Computed values

γ-eucryptite (LiAlSiO4) (Pc) / DFT (r2SCAN) / magnetic moment: 0.00 μ_B/atom
magnesite (MgCO3) (R-3c) / DFT (r2SCAN) / magnetic moment: 0.00 μ_B/atom
ZrMnAs (P-62m) / DFT (r2SCAN) / magnetic moment: 0.00 μ_B/atom
tetragonal LiTlTe (P4/nmm) / r2SCAN+rVV10 / magnetic moment: 0.00 μ_B/atom
Th2NbN3 (Immm) / r2SCAN+rVV10 / magnetic moment: 0.00 μ_B/atom
tetragonal Ti4Ag7Zn2Ga3 (P4/mmm) / r2SCAN+rVV10 / magnetic moment: 0.00 μ_B/atom
rhombohedral Th5Si4Te3 (R3m) / DFT (r2SCAN) / magnetic moment: 0.00 μ_B/atom
tetragonal IrTeCl (P42/mmc) / r2SCAN+rVV10 / magnetic moment: 0.00 μ_B/atom
tetragonal ThRhIn5 (P4/mmm) / r2SCAN+rVV10 / magnetic moment: 0.00 μ_B/atom
CaSb3O4I3 (Cm) / optB86b-vdW / magnetic moment: 0.00 μ_B/atom
cubic ZrPtBi (F-43m) / DFT (r2SCAN) / magnetic moment: 0.00 μ_B/atom
tetragonal Na2ZnGeSe4 (I-4) / r2SCAN+rVV10 / magnetic moment: 0.00 μ_B/atom
MgH2 (C2/m) / hybrid DFT (HSE06) / magnetic moment: 0.00 μ_B/atom
monoclinic SbBr2 (C2/m) / r2SCAN+D4 / magnetic moment: 0.00 μ_B/atom
Cs2RbLuF6 (Fm-3m) / DFT (r2SCAN) / magnetic moment: 0.00 μ_B/atom
tetragonal LiTiSiAs (P4/nmm) / DFT (r2SCAN) / magnetic moment: 0.00 μ_B/atom